[r2SCAN ΔSCF on r2SCAN+rVV10 geometries] bare (110) face of In0.5Ga0.5As, Si atom (in ClH2Si; bonded to 2 H and Cl, and to As of the surface) of reacted SiH2Cl2 (split into ClH2Si (on As) and Cl (on Ga)), coverage 0.69 per nm² (remark: not checked against measurements; the alloy is an ordered stand-in; other products may be lower): Si 2p3/2 binding energy minus that of Si coordinated by 2 H and 2 Cl in gas-phase SiH2Cl2 = -2.53 eV, ΔE_initial(Si 2p3/2) relative to Si bonded to 2 H and 2 Cl in SiH2Cl2(g) = -0.12 eV, final-state component of the Si 2p3/2 CLS vs Si bonded to 2 H and 2 Cl in SiH2Cl2(g) = -2.41 eV
[HSE06 ΔSCF on r2SCAN+rVV10 geometries] α-cristobalite SiO2(101) surface with 4.9 NH2 groups per nm², Si atom (in Cl5Si2; bonded to 3 Cl and Si) of the adsorbed product of the step N-H* + Si2Cl6 → N-Si(SiCl3)Cl2* + HCl (SiCl3 = trichlorosilyl), coverage 0.61 per nm² (remark: not checked against measurements; one of several forms of this termination; the surface is metastable, as it has a lower form; the product may have lower forms): Si 2p3/2 core-level shift with respect to Si bound to 3 Cl and another Si in gaseous Si2Cl6 = -1.64 eV
[PBEsol ΔSCF on r2SCAN+rVV10 geometries] pristine (001) facet of m-HfO2, Si atom (in C3H10NSi; bonded to N and 3 C) of reacted SiMe3(NHSiMe3) (split into C3H10NSi (on Hf) and C3H9Si (on O)), coverage 0.95 per nm² (remark: not checked against measurements; the surface is metastable, as it has a lower form; other products may be lower): ΔBE(Si 2p3/2) relative to Si bonded to N and 3 C in gas-phase SiMe3(NHSiMe3) = -0.17 eV
[r2SCAN ΔSCF on r2SCAN+rVV10 geometries] bare Cu2O(111), Si atom (bonded to N and 3 C) of intact adsorbed SiMe3(NMe2), coverage 0.81 per nm² (remark: not checked against measurements; another termination may be more stable; the surface is metastable, as it has a lower form): EB(Si 2p3/2) − EB(Si 2p3/2, Si bonded to N and 3 C in SiMe3(NMe2) gas) = 0.45 eV, ΔEIS(Si 2p3/2) relative to Si bonded to N and 3 C in gaseous (dimethylamino)trimethylsilane = 1.74 eV, core-hole screening (final-state) term of the Si 2p3/2 shift relative to Si bonded to N and 3 C in gaseous (CH3)3SiN(CH3)2 = -1.29 eV
[r2SCAN ΔSCF on r2SCAN+rVV10 geometries] (111) facet of In2O3 in the bixbyite structure, hydroxylated to 3.4 bridging OH per nm², Si atom (in C4H13N2Si; bonded to H and 2 N, and to O of the surface) of the adsorbed product of the step O-H* + SiH(NMe2)3 → O-SiH(NMe2)2* + HNMe2, coverage 0.56 per nm² (remark: not checked against measurements; the product may have lower forms): Si 2p3/2 CLS vs. Si bonded to H and 3 N in gas-phase SiH(NMe2)3 = -0.46 eV, initial-state part of the Si 2p3/2 shift (relative to Si bonded to H and 3 N in gaseous SiH(NMe2)3) = 0.53 eV, final-state (screening) part of the Si 2p3/2 shift (relative to Si bonded to H and 3 N in gaseous SiH(NMe2)3) = -0.99 eV
[HSE06 ΔSCF on r2SCAN+rVV10 geometries] bare hexagonal La2O3(0001), Si atom (in SiH3; bonded to 3 H, and to O of the surface) of reacted Si2H6 (split into SiH3 (on O) and SiH3 (on La)), coverage 0.83 per nm² (remark: not checked against measurements; other products may be lower; a little less sure, as it converged slowly): Si 2p3/2 core-level shift with respect to Si bound to 3 H and another Si in gaseous Si2H6 = -0.69 eV
[RPBE ΔSCF on r2SCAN+rVV10 geometries] bare Ti(0001), Si atom (in C5H14NSi; bonded to N and 3 C) of reacted SiMe3(NMe2) (split into C5H14NSi (on Ti) and H (on Ti)), coverage 0.84 per nm² (remark: not checked against measurements; other products may be lower): core-level Si 2p3/2 binding-energy shift (relative to Si bonded to N and 3 C in gaseous SiMe3(NMe2), after adding the adsorbate-free surface's work function) = -0.13 eV
[HSE06 ΔSCF on r2SCAN+rVV10 geometries] hydroxylated anatase TiO2 (001) facet with 4.7 singly coordinated OH groups per nm², Si atom (bonded to 3 H and N, and to O of the surface) of intact adsorbed trisilylamine, coverage 0.78 per nm² (remark: not checked against measurements; the real surface's full reconstruction is left out): Si 2p3/2 photoelectron binding-energy shift ΔEb, taking Si bonded to 3 H and N in gaseous SiH3(NSi2H6) as zero = -0.42 eV
[r2SCAN ΔSCF on r2SCAN+rVV10 geometries] hydroxylated α-Al2O3(0001), with 15.3 bridging OH per nm², Si atom (in a molecule with no bond to the surface; bonded to 3 O and C) of intact adsorbed SiPh(OMe)3, coverage 0.73 per nm² (remark: not checked against measurements): Si 2p3/2 core-level shift vs. Si bonded to 3 O and C in gas-phase SiPh(OMe)3 = -0.16 eV, initial-state part of the Si 2p3/2 shift (relative to Si bonded to 3 O and C in gaseous SiPh(OMe)3) = 0.56 eV, final-state (screening) part of the Si 2p3/2 shift (relative to Si bonded to 3 O and C in gaseous SiPh(OMe)3) = -0.72 eV